DFT results

| Crystal | Space group | Functional | Remark | Energy of mixing from BiNb2Ge2Sb and BiTa2Ge2Sb in the P4mm structure [meV/atom] |
|---|---|---|---|---|
| NbTaBiGe$_2$Sb | Imm2 | GGA-PBE | doubtful: it includes the strain energy of another functional's geometry | -1.521 |
| ordered BiTa$_{0.5}$Nb$_{1.5}$Ge$_2$Sb | I4mm | r²SCAN | doubtful: it includes the strain energy of another functional's geometry | -2.754 |